Calculated properties

We ran r2SCAN meta-GGA on Au2AgSn3 (P-6m2) and found that its density of states N(E) averaged over approximately E$_{F}$ ± 0.4 eV is 0.329 states/eV per atom.
We ran r2SCAN meta-GGA on SnGe (#51) and found that its density of states N(E) averaged over approximately E$_{F}$ ± 0.4 eV is 0.082 states/eV per atom.
We ran DFT (PBEsol) on a neutral Re interstitial in MoReS2Te2 (Imm2) (24-atom cell) and found that its density of states N(E) averaged over approximately E$_{F}$ ± 0.4 eV is 0.388 states/eV per atom.
We ran MS2 on the point defect V$_\text{Pt}^{×}$ (site 4 of 5) in Pt$_{5}$S$_{4}$Se$_{6}$ (#1) (30-atom cell) and found that its density of states N(E) averaged over approximately E$_{F}$ ± 0.4 eV is 0.304 states/eV per atom.
When the point defect Ti$_\text{Ta}$ in Nb$_{3}$Ta$_{2}$N$_{5}$ (#187) (1 in 8) is calculated with r2SCAN meta-GGA (remark: doubtful), the density of states N(E) averaged over approximately E$_{F}$ ± 0.4 eV is 0.142 states/eV per atom.
When Ti3Nb2CN4 (Cm) is calculated with vdW-DF-cx, the density of states N(E) averaged over approximately E$_{F}$ ± 0.4 eV is 0.392 states/eV per atom.
When the point defect Zn$_\text{Al}$ in AlInTi$_{6}$C$_{2}$ (#123) (1 in 4) is calculated with DFT (PBE), the density of states N(E) averaged over approximately E$_{F}$ ± 0.4 eV is 0.650 states/eV per atom.
When elemental iron (#225) is calculated with vdW-DF-cx (remark: doubtful), the density of states N(E) averaged over approximately E$_{F}$ ± 0.4 eV is 1.625 states/eV per atom.
When the point defect Pb$_\text{Al}$ in AlNb$_{4}$TiC$_{2}$ (#187) (1 in 4) is calculated with DFT (PBE) (remark: doubtful: the cells may differ in a second way, such as a distortion that only some of them made, so their differences needn't come from the stated change), the density of states N(E) averaged over approximately E$_{F}$ ± 0.4 eV is 0.690 states/eV per atom.
We ran DFT (PBEsol) on GeScInSe4 (I-4m2) and found that its density of states N(E) averaged over approximately E$_{F}$ ± 0.4 eV is 0.232 states/eV per atom.
We ran DFT (PBEsol) on the point defect V$_\text{Zr}^{×}$ in ZrHf$_{3}$C$_{4}$ (#65) (32-atom cell) and found that its density of states N(E) averaged over approximately E$_{F}$ ± 0.4 eV is 0.274 states/eV per atom.
When the point defect Sc$_\text{Nb}$ in MoWNb$_{2}$ (#10) (25% Sc) is calculated with DFT-LDA, the density of states N(E) averaged over approximately E$_{F}$ ± 0.4 eV is 0.958 states/eV per atom.
We ran revTPSS on the point defect Sb$_\text{Bi}$ in NiAs-type nickel bismuthide (#194) (25% Sb) and found that its density of states N(E) averaged over approximately E$_{F}$ ± 0.4 eV is 0.609 states/eV per atom.
We ran DFT (PBEsol) on Ni$_{2}$PAsS$_{2}$ (#4) and found that its density of states N(E) averaged over approximately E$_{F}$ ± 0.4 eV is 0.510 states/eV per atom.
We ran DFT (PBE) on the point defect Pt$_\text{Ni}$ (8-fold site) in Ni$_{4}$Ti$_{3}$ (#148) (12.5% Pt) and found that its density of states N(E) averaged over approximately E$_{F}$ ± 0.4 eV is 0.932 states/eV per atom.
When the point defect Sn$_\text{As}$ (site 1 of 2) in Cu$_{8}$SbAs$_{3}$ (#38) (1 in 6) is calculated with r2SCAN meta-GGA, the density of states N(E) averaged over approximately E$_{F}$ ± 0.4 eV is 0.306 states/eV per atom.
We ran DFT (PBE) on the point defect Fe$_\text{Co}$ in Ga$_{5}$CoY (#123) (1 in 4) and found that its density of states N(E) averaged over approximately E$_{F}$ ± 0.4 eV is 0.359 states/eV per atom.
We ran DFT (PBE) on the point defect Nb$_\text{Ta}$ in Ta$_{2}$O$_{2}$F$_{3}$ (#15) (1 in 8) (remark: doubtful) and found that its density of states N(E) averaged over approximately E$_{F}$ ± 0.4 eV is 0.372 states/eV per atom.
When the point defect Sn$_\text{Ti}$ in TiZrN$_{2}$ (#166) (1 in 7) is calculated with r2SCAN meta-GGA, the density of states N(E) averaged over approximately E$_{F}$ ± 0.4 eV is 0.357 states/eV per atom.
When the point defect In$_\text{V}$ in VSiC$_{2}$ (#160) (1 in 7) is calculated with r2SCAN meta-GGA, the density of states N(E) averaged over approximately E$_{F}$ ± 0.4 eV is 0.373 states/eV per atom.
When the point defect V$_\text{Nb}^{×}$ in A15 triniobium aluminide (32-atom cell) is calculated with r2SCAN meta-GGA, the density of states N(E) averaged over approximately E$_{F}$ ± 0.4 eV is 1.066 states/eV per atom.
We ran LDA (VWN) on CdInSrSb$_{2}$ (#156) and found that its density of states N(E) averaged over approximately E$_{F}$ ± 0.4 eV is 0.281 states/eV per atom.
When HfTiCN (P3m1) is calculated with rVV10, the density of states N(E) averaged over approximately E$_{F}$ ± 0.4 eV is 0.372 states/eV per atom.
When Y2ScTl9 (P-3m1) is calculated with DFT-LDA, the density of states N(E) averaged over approximately E$_{F}$ ± 0.4 eV is 0.513 states/eV per atom.